Simulation summary

1. NbTe2 (P63/mmc), layer: kind 2 of 2: r2SCAN+rVV10 exfoliation energy (E$_{exf}$) 23.6 meV/Å², E$_{exfol}$/atom 94 meV/atom, monolayer ionization energy 5.18 eV
2. BiPCl (C2/m): r2SCAN+rVV10 exfoliation energy (E$_{exf}$) 22.8 meV/Å², E$_{exfol}$/atom 76 meV/atom, E$_{exf}$ (lower-energy stacking) 27.4 meV/Å²
3. LaCeGeCl$_2$ (P3m1): r2SCAN+rVV10 exfoliation energy (E$_{exf}$) 15.6 meV/Å², E$_{exfol}$/atom 53 meV/atom, electrostatic potential step across the monolayer 0.05 eV, monolayer thickness excluding van der Waals radii 6.55 angstrom
4. lead actinium iodide PbAc$_2$I$_2$ (R-3m): r2SCAN+rVV10 exfoliation energy (E$_{exf}$) 11.0 meV/Å², E$_{exfol}$/atom 44 meV/atom, monolayer ionization energy 4.49 eV
5. zinc(II) nitrate (R3): r2SCAN+rVV10 exfoliation energy (E$_{exf}$) 19.8 meV/Å², E$_{exfol}$/atom 40 meV/atom, monolayer ionization energy 7.44 eV, χ (monolayer) 5.36 eV
6. germanium arsenide (R-3m): r2SCAN+rVV10 exfoliation energy (E$_{exf}$) 18.3 meV/Å², E$_{exfol}$/atom 56 meV/atom, monolayer ionization energy 5.72 eV, χ (monolayer) 4.22 eV
7. GePS (Pnna): r2SCAN+rVV10 exfoliation energy (E$_{exf}$) 17.7 meV/Å², E$_{exfol}$/atom 70 meV/atom, monolayer ionization energy 6.31 eV, χ (monolayer) 3.95 eV, monolayer thickness excluding van der Waals radii 3.15 angstrom
8. BaSe$_2$F$_{10}$ (C2/c): r2SCAN+rVV10 exfoliation energy (E$_{exf}$) 21.8 meV/Å², E$_{exfol}$/atom 40 meV/atom, monolayer ionization energy 8.44 eV, χ (monolayer) 2.93 eV, monolayer thickness excluding van der Waals radii 6.34 angstrom
9. Sn3As2Te2S4 (R-3m): r2SCAN+rVV10 exfoliation energy (E$_{exf}$) 20.3 meV/Å², E$_{exfol}$/atom 26 meV/atom, monolayer ionization energy 4.31 eV
10. AlTeSe$_4$ (P2/m): r2SCAN+rVV10 exfoliation energy (E$_{exf}$) 17.5 meV/Å², E$_{exfol}$/atom 70 meV/atom, E$_{exf}$ (lower-energy stacking) 18.1 meV/Å², N(E$_F$) of the monolayer 0.29 per eV per atom, single-layer work function Φ 5.91 eV
11. Ta$_6$TeSe$_2$ (C2/m): r2SCAN+rVV10 exfoliation energy (E$_{exf}$) 29.5 meV/Å², E$_{exfol}$/atom 57 meV/atom, N(E$_F$) of the monolayer 0.62 per eV per atom, single-layer work function Φ 3.77 eV, monolayer thickness excluding van der Waals radii 7.94 angstrom
12. Ti2NbSe6 (C2/m): r2SCAN+rVV10 exfoliation energy (E$_{exf}$) 20.2 meV/Å², E$_{exfol}$/atom 72 meV/atom, E$_{exf}$ (lower-energy stacking) 22.8 meV/Å², N(E$_F$) of the monolayer 0.39 per eV per atom, single-layer work function Φ 5.28 eV
13. Ba-Cd compound Ba$_2$Cd (I4/mmm): r2SCAN+rVV10 exfoliation energy (E$_{exf}$) 40.2 meV/Å², E$_{exfol}$/atom 241 meV/atom, N(E$_F$) of the monolayer 0.91 per eV per atom, single-layer work function Φ 2.87 eV, monolayer thickness excluding van der Waals radii 3.99 angstrom
14. strontium tetrafluoroborate (P-3m1): r2SCAN+rVV10 exfoliation energy (E$_{exf}$) 26.2 meV/Å², E$_{exfol}$/atom 69 meV/atom, monolayer ionization energy 10.62 eV, χ (monolayer) 2.13 eV, monolayer thickness excluding van der Waals radii 6.12 angstrom
15. copper platinum fluoride CuPt$_2$F$_{12}$ (P-1): r2SCAN+rVV10 (remark: The free layer's work function lies outside the usual range, so it may be wrong) exfoliation energy (E$_{exf}$) 21.1 meV/Å², E$_{exfol}$/atom 32 meV/atom, N(E$_F$) of the monolayer 0.68 per eV per atom, single-layer work function Φ 9.44 eV
16. MnGe$_6$Se$_8$ (R-3): r2SCAN+rVV10 exfoliation energy (E$_{exf}$) 18.9 meV/Å², E$_{exfol}$/atom 90 meV/atom, monolayer ionization energy 5.59 eV, χ (monolayer) 4.79 eV